{"compound": "tetragonal ordered CuSe0.5S0.5", "space_group": "P-4m2", "method": "r²SCAN", "heat of formation [eV per atom]": -0.24}
{"compound": "Cs2CdBeAu2Te4", "space_group": "C222", "method": "r2SCANh", "heat of formation [eV per atom]": -0.71}
{"compound": "rhombohedral ordered CuGa0.5Al0.5O2", "space_group": "R-3m", "method": "r²SCAN", "heat of formation [eV per atom]": -1.89}
{"compound": "monoclinic Ca3S5Sc2", "space_group": "C2/m", "method": "r2SCAN+rVV10", "heat of formation [eV per atom]": -2.31}
{"compound": "rhombohedral Al4MnP4Se", "space_group": "R3m", "method": "HSE06", "heat of formation [eV per atom]": -0.77}
{"compound": "BaMg7Al4Te14", "space_group": "Cm", "method": "r2SCANh", "heat of formation [eV per atom]": -0.98}
{"compound": "Sr14Ge11N6", "space_group": "Pmmn", "method": "r2SCAN+rVV10", "heat of formation [eV per atom]": -0.82}
{"compound": "monoclinic S5Sn2Tl2", "space_group": "C2/c", "method": "r2SCAN+rVV10", "heat of formation [eV per atom]": -0.51}
{"compound": "triclinic O13Sc2Ti5", "space_group": "P-1", "method": "r²SCAN", "heat of formation [eV per atom]": -3.44}
{"compound": "rhombohedral InSbTe3", "space_group": "R3m", "method": "r²SCAN", "heat of formation [eV per atom]": -0.26}
{"compound": "orthorhombic B4NbNi2RuTa2", "space_group": "Pmm2", "method": "PBEsol", "heat of formation [eV per atom]": -0.63}
{"compound": "monoclinic Fe17O25", "space_group": "C2/m", "method": "r2SCAN+U", "heat of formation [eV per atom]": -1.63}
{"compound": "monoclinic Sb3Sr2Te8Y", "space_group": "C2/m", "method": "r2SCAN+rVV10", "heat of formation [eV per atom]": -0.85}
{"compound": "tetragonal HLiNb2O3Ta", "space_group": "P4/mmm", "method": "r²SCAN", "heat of formation [eV per atom]": -1.66}
{"compound": "monoclinic Bi3Co2NbO9", "space_group": "P2_1/c", "method": "r2SCAN+U", "heat of formation [eV per atom]": -1.72}
{"compound": "tetragonal Se2Si", "space_group": "I-4", "method": "HSE06", "heat of formation [eV per atom]": -0.52, "experimental value": "Se2Si (phase not stated): formation enthalpy -177.6 kJ/mol (single crystal, 298.15 K, fluorine combustion calorimetry)"}
{"compound": "orthorhombic Lu5O14Rb3Ta2", "space_group": "Cmcm", "method": "r2SCANh", "heat of formation [eV per atom]": -3.23}
{"compound": "La2CdZnTi2O9", "space_group": "P21/c", "method": "HSE06", "heat of formation [eV per atom]": -2.85}
{"compound": "Tl2SeO3", "space_group": "P-3m1", "method": "r2SCAN+rVV10", "heat of formation [eV per atom]": -0.89}
{"compound": "Sc2BiSb", "space_group": "R-3m", "method": "r²SCAN", "heat of formation [eV per atom]": -0.98}
{"compound": "monoclinic NaO3P", "space_group": "P2_1/c", "method": "r²SCAN", "heat of formation [eV per atom]": -2.38, "experimental value": "NaO3P (rhombic): formation enthalpy -1220 kJ/mol (298 K)"}
{"compound": "orthorhombic AsHfTa2", "space_group": "Cmcm", "method": "r²SCAN", "heat of formation [eV per atom]": -0.58}
{"compound": "tetragonal Cd2Cs2Te3", "space_group": "P4_12_12", "method": "r2SCAN+rVV10", "heat of formation [eV per atom]": -0.89}
{"compound": "Cu4Au7Ge", "space_group": "P4/mmm", "method": "r²SCAN", "heat of formation [eV per atom]": 0.01}